Simulation summary

When SiICH3* dissociating to CH3* + SiI* on Si/Ti-terminated C54 TiSi2(131) in the a < b < c axis convention is calculated with optB88-vdW//rev-vdW-DF2 (remark: not checked against measurements), the reaction energy relative to isolated adsorbed species, without coadsorbate interactions is -0.24 eV.
We ran r²SCAN+rVV10//rev-vdW-DF2 on the reaction CH3CH(CH3)O* → CH3CHCH3* + O* on N/Ti-terminated TiN(100) (remark: not checked against measurements) and found that its reaction energy relative to isolated adsorbed species, without coadsorbate interactions is 0.13 eV.
When the reaction H2* → 2 H* on CH3-precovered (7.7 nm⁻²), Al/Co-terminated CoAl(110) (0.91 nm² cell) is calculated with optB88-vdW//rev-vdW-DF2 (remark: not checked against measurements; it may split as it lands), the reaction energy relative to isolated adsorbed species, without coadsorbate interactions is -0.75 eV.
We ran optB88-vdW//rev-vdW-DF2 on the reaction AlH2(EtCp)* → AlH(EtCp)* + H* on Al-terminated NiAl(100) (remark: this method puts whole depositions too far uphill; an adsorbate's ring lies on the surface, and has nearly left its metal) and found that its reaction energy relative to isolated adsorbed species, without coadsorbate interactions is -0.11 eV.